Computed values

GGA-PBE gives Hf₄SO₇ in P1 (uniaxial strain ∥ [010]: +1%) (remark: doubtful) a CBM effective mass of 1.61 m_e.
LDA gives orthorhombic BaPbO₃ (uniaxial strain ∥ [100]: +1%) (remark: doubtful: the gap is so narrow that the bands may be inverted) a CBM effective mass of 0.73 m_e.
GLLB-SC gives In₃BP₄ in P4̄3m (at 2 GPa) a CBM effective mass of 0.27 m_e.
WC gives ScAlO3 in R3c (remark: doubtful) a CBM effective mass of 2.91 m_e.
GLLB-SC gives Pb₂ZrTiO₆ in P4mm ((001) biaxial strain, ε = -1.2%) (remark: doubtful) a CBM effective mass of 1.09 m_e.
GGA-PBE predicts that ScCdInO₄ in Imma (uniaxial strain ∥ [100]: +3%) has a CBM effective mass of 0.25 m_e.
GGA-PBEsol predicts that ZnTlGaO₄ in R3m (uniaxial strain ∥ [112̄0]: +2%) (remark: doubtful: the gap is so narrow that the bands may be inverted) has a CBM effective mass of 0.10 m_e.
r²SCAN gives GaCdInO₄ in R3m a CBM effective mass of 0.20 m_e.
WC gives beta-Ge₃N₄ ((0001) biaxial strain, ε = -1.2%) a CBM effective mass of 0.25 m_e.
GGA-PBE predicts that ZrCoSb in F-43m (on the lattice of ZrCoBi) has a CBM effective mass of 1.82 m_e.
mBJ predicts that ZnSnGe₂O₇ in C2 has a CBM effective mass of 0.37 m_e.
LDA gives ZnSnO₃ in R3c ((0001) biaxial strain, ε = +1%) a CBM effective mass of 0.16 m_e.
GGA-PBE predicts that K₂AgAlCl₆ in Fm3̄m ((001) biaxial strain, ε = +1.6%) has a CBM effective mass of 0.32 m_e.
mBJ predicts that Cs₂PbGeO₄ in C2 (remark: doubtful) has a CBM effective mass of 1.32 m_e.
GGA-PBE gives Cd4MgTe5 in Imm2 a CBM effective mass of 0.08 m_e.
PW91 predicts that Zn₂SSe in P3m1 ((0001) biaxial strain, ε = -1%) has a CBM effective mass of 0.14 m_e.
GGA-PBEsol gives cristobalite-like BPO₄ a CBM effective mass of 1.12 m_e.
GGA-PBE predicts that CdZn₄O₅ in R3m (remark: doubtful: the gap is so narrow that the bands may be inverted) has a CBM effective mass of 0.08 m_e.
LDA predicts that CdNiCl₄ in C2/m has a CBM effective mass of 2.58 m_e.
r²SCAN predicts that BaSc2ZrO6 in P4/mmm has a CBM effective mass of 0.84 m_e.
GGA-PBEsol predicts that CsGeBr3 in Pm-3m (on the lattice of CsSnBr3) has a CBM effective mass of 0.18 m_e.
LDA gives HgInGaTe₄ in I4̄ ((001) biaxial strain, ε = +2.25%) a CBM effective mass of 0.06 m_e.
PW91 predicts that In₃GaP₄ in P4̄3m ((001)-plane biaxial strain: -3%, cell clamped out of plane) has a CBM effective mass of 0.09 m_e.
rSCAN predicts that YAl₅N₆ in P3̄m1 (using the YGa₅N₆ cell parameters) has a CBM effective mass of 0.62 m_e.